Calculated properties

* a single H adatom on bare ZrN(100): transition-state theory on r²SCAN+rVV10 (remark: this method missed its lab check on barriers; the program warned about an electronic state) single-path hopping rate in the most favourable direction at 25 °C 1.1e+08 s⁻¹, single-path hopping rate in the most favourable direction at 100 °C 1.1e+09 s⁻¹, single-path hopping rate in the most favourable direction at 250 °C 1.4e+10 s⁻¹, single-path hopping rate in the most favourable direction at 400 °C 5.6e+10 s⁻¹
* isolated Mg atom on Cl–Si(111) with one Cl bonded to every outermost Si atom: transition-state theory on rev-vdW-DF2 with r²SCAN+rVV10's prefactor (remark: the same calculation in r2SCAN+rVV10 missed its lab check on barriers; the adatom is metastable, as it's lower once it enters or rearranges the surface) single-path hopping rate in the most favourable direction at 25 °C 8e+07 s⁻¹, single-path hopping rate in the most favourable direction at 100 °C 7.6e+08 s⁻¹, single-path hopping rate in the most favourable direction at 250 °C 9.8e+09 s⁻¹, single-path hopping rate in the most favourable direction at 400 °C 4.1e+10 s⁻¹
* Ag on 1L 1T-ZrS2 (one adsorbed atom): transition-state theory on HSE06//r²SCAN+rVV10 with r²SCAN+rVV10's prefactor (remark: the same calculation in r2SCAN+rVV10 missed its lab check on barriers; the program warned about an electronic state; may depend on the cell and k-mesh) single-path hopping rate in the most favourable direction at 25 °C 4.2e+10 s⁻¹, single-path hopping rate in the most favourable direction at 100 °C 9e+10 s⁻¹
* a single Al adatom on Au(111) under 3% of biaxial compression: transition-state theory on r²SCAN+rVV10 (remark: not checked against measurements; only a scale, as the barrier is under 3 kT) single-path hopping rate in the most favourable direction at 250 °C 3.8e+11 s⁻¹, single-path hopping rate in the most favourable direction at 400 °C 6.2e+11 s⁻¹